Calculated properties

According to LAK on r²SCAN geometries, an H atom (neighbours In at 1.79 Å (which has 4 O), In at 2.31 Å (5 O); nearest O at 2.82 and 2.83 Å) at an O vacancy holding two H (charge +2; as one H on metal and a hydroxyl; the missing O was bonded to 4 In; nearest metals In at 1.9 Å, In at 2.4 Å, In at 2.5 Å, In at 2.9 Å and Zn at 3.5 Å) in indium zinc oxide (amorphous, 2 In per 1 Zn) (remark: such values missed their lab check, which had only other elements; a learned potential made the glass) has a ²H quadrupole coupling C_Q (eQV_zz/h) of 0.063 MHz and a quadrupole asymmetry parameter η of 0.08.
At the r²SCAN level, an H atom (of a hydroxyl; nearest O at 0.973 and 1.98 Å; its O has Zn at 1.93 Å (which has 4 O), Ga at 1.94 Å (6 O)) at interstitial H (charge -1; as a hydroxyl; nearest metals Zn at 2.3 Å, Ga at 2.4 Å, Zn at 2.9 Å, Ga at 2.9 Å and Ga at 3.1 Å) in gallium zinc oxide (amorphous, 2 Ga per 1 Zn) (remark: such values missed their lab check, which had only other elements; a learned potential made the glass; metals trap two of the electrons; includes a lasting rearrangement of the glass) shows a ²H quadrupole coupling C_Q (eQV_zz/h) of 0.270 MHz and a quadrupole asymmetry parameter η of 0.08.
At the LAK on r²SCAN geometries level, an H atom (of a hydroxyl; nearest O at 0.981 and 1.77 Å; its O has Ga at 1.90 Å (which has 5 O), In at 2.19 Å (5 O)) at interstitial H (charge -1; as a hydroxyl; nearest metals Ga at 2.3 Å, Ga at 2.4 Å, In at 2.6 Å, In at 2.8 Å and Ga at 3.0 Å) in indium gallium oxide (amorphous, 2 In per 1 Ga) (remark: such values missed their lab check, which had only other elements; a learned potential made the glass; it may ionize in a larger cell; metals trap two of the electrons, and in HSE06 such forms are almost never as stable as charge +1; includes a lasting rearrangement of the glass) shows a ²H quadrupole coupling C_Q (eQV_zz/h) of 0.238 MHz and a quadrupole asymmetry parameter η of 0.09.
At the HSE06 on r²SCAN geometries level, an H atom (neighbours Zn at 1.60 Å (which has 3 O), Zn at 1.92 Å (3 O); nearest O at 2.51 and 2.68 Å) at an O vacancy with one H 2.2 Å away (charge -1; as H on metal; the missing O was bonded to 1 Ga and 3 Zn; the metals nearest to the vacant site are Ga at 1.5 Å, Zn at 1.7 Å, Zn at 1.8 Å, Zn at 2.0 Å and Ga at 3.3 Å) in gallium zinc oxide (amorphous, 1 Ga per 1 Zn) (remark: such values missed their lab check, which had only other elements; a learned potential made the glass; metals trap two of the electrons) shows a ²H quadrupole coupling C_Q (eQV_zz/h) of 0.050 MHz and a quadrupole asymmetry parameter η of 0.53.
At the HSE06 on r²SCAN geometries level, an H atom (neighbours Zn at 1.62 Å (which has 3 O), In at 2.12 Å (4 O); nearest O at 2.73 and 2.83 Å) at an O vacancy holding two H (charge 0; as two H on metals; the missing O was bonded to 2 In and 2 Zn; nearest metals Zn at 1.9 Å, In at 2.4 Å, Zn at 2.6 Å, In at 2.8 Å and Zn at 3.0 Å) in amorphous In-Zn oxide (In:Zn = 1:2) (remark: such values missed their lab check, which had only other elements; a learned potential made the glass) shows a ²H quadrupole coupling C_Q (eQV_zz/h) of 0.050 MHz and a quadrupole asymmetry parameter η of 0.52.
At the LAK on r²SCAN geometries level, an H atom (neighbours In at 1.75 Å (which has 4 O), In at 1.88 Å (4 O); nearest O at 2.48 and 2.73 Å; H at 2.13 Å) at an O vacancy holding two H (charge 0; as two H on metals; the missing O was bonded to 3 In and 1 Ga; nearest metals In at 2.1 Å, Ga at 2.2 Å, In at 2.4 Å, In at 2.4 Å and Ga at 3.7 Å) in amorphous 3:2:1 indium-gallium-zinc oxide (remark: such values missed their lab check, which had only other elements; a learned potential made the glass) shows a ²H quadrupole coupling C_Q (eQV_zz/h) of 0.087 MHz and a quadrupole asymmetry parameter η of 0.12.
At the r²SCAN level, an H atom (neighbours In at 1.86 Å (which has 4 O), In at 1.97 Å (5 O); nearest O at 2.64 and 2.74 Å) at an O vacancy holding one H (charge -1; as H on metal; the missing O was bonded to 4 In; nearest metals In at 2.0 Å, In at 2.1 Å, In at 2.3 Å, In at 2.4 Å and In at 3.8 Å) in indium gallium oxide (amorphous, 1 In per 1 Ga) (remark: such values missed their lab check, which had only other elements; a learned potential made the glass; it may ionize in a larger cell; metals trap two of the electrons, and in HSE06 such forms are almost never as stable as charge +1) shows a ²H quadrupole coupling C_Q (eQV_zz/h) of 0.047 MHz and a quadrupole asymmetry parameter η of 0.45.
At the LAK on r²SCAN geometries level, an H atom (neighbours Ga at 1.56 Å (which has 3 O); nearest O at 2.62 and 2.65 Å) at an O vacancy holding one H (charge -1; as H on metal; the missing O was bonded to 1 In, 2 Ga and 1 Zn; nearest metals Ga at 1.5 Å, Zn at 1.7 Å, In at 2.4 Å, Ga at 2.5 Å and Ga at 2.9 Å) in amorphous InGaZnO4 (remark: such values missed their lab check, which had only other elements; a learned potential made the glass; it may ionize in a larger cell; metals trap two of the electrons, and in HSE06 such forms are almost never as stable as charge +1) shows a ²H quadrupole coupling C_Q (eQV_zz/h) of 0.079 MHz and a quadrupole asymmetry parameter η of 0.04.
At the LAK on r²SCAN geometries level, an H atom (neighbours Zn at 1.60 Å (which has 3 O), Zn at 1.91 Å (5 O); nearest O at 2.60 and 2.63 Å) at interstitial H (charge -1; as H on metal; nearest metals Zn at 1.6 Å, Zn at 1.9 Å, Ga at 2.5 Å, Zn at 2.6 Å and Ga at 3.0 Å) in amorphous In-Ga-Zn oxide (In:Ga:Zn = 1:1:2) (remark: such values missed their lab check, which had only other elements; a learned potential made the glass; usually not the lowest form at this charge) shows a ²H quadrupole coupling C_Q (eQV_zz/h) of 0.059 MHz and a quadrupole asymmetry parameter η of 0.39.
According to HSE06 on r²SCAN geometries, an H atom (of a hydroxyl; nearest O at 0.992 and 1.79 Å; its O has Zn at 2.02 Å (which has 4 O), In at 2.18 Å (6 O), In at 2.37 Å (6 O)) at interstitial H (charge +1; as a hydroxyl; nearest metals Zn at 2.4 Å, In at 2.6 Å, In at 2.7 Å, In at 3.0 Å and In at 3.1 Å) in indium zinc oxide (amorphous, 5 In per 1 Zn) (remark: such values missed their lab check, which had only other elements; a learned potential made the glass) has a ²H quadrupole coupling C_Q (eQV_zz/h) of 0.214 MHz and a quadrupole asymmetry parameter η of 0.06.
According to HSE06 on r²SCAN geometries, an H atom (of a hydroxyl; nearest O at 0.983 and 1.86 Å; its O has Ga at 1.97 Å (which has 4 O), Ga at 1.97 Å (5 O)) at interstitial H (charge +1; as a hydroxyl; nearest metals Ga at 2.4 Å, Ga at 2.4 Å, Ga at 2.7 Å, In at 3.1 Å and Ga at 3.1 Å) in amorphous 1:4:1 indium-gallium-zinc oxide (remark: such values missed their lab check, which had only other elements; a learned potential made the glass) has a ²H quadrupole coupling C_Q (eQV_zz/h) of 0.239 MHz and a quadrupole asymmetry parameter η of 0.14.
At the HSE06 on r²SCAN geometries level, an H atom (of a hydroxyl; nearest O at 0.990 and 1.84 Å; its O has Zn at 2.02 Å (which has 4 O), In at 2.19 Å (6 O), In at 2.35 Å (6 O)) at interstitial H (charge +1; as a hydroxyl; nearest metals Zn at 2.3 Å, In at 2.6 Å, In at 2.6 Å, In at 2.6 Å and In at 3.0 Å) in amorphous 3:1:1 indium-gallium-zinc oxide (remark: such values missed their lab check, which had only other elements; a learned potential made the glass; the structure isn't a minimum in HSE06; includes a lasting rearrangement of the glass) shows a ²H quadrupole coupling C_Q (eQV_zz/h) of 0.224 MHz and a quadrupole asymmetry parameter η of 0.08.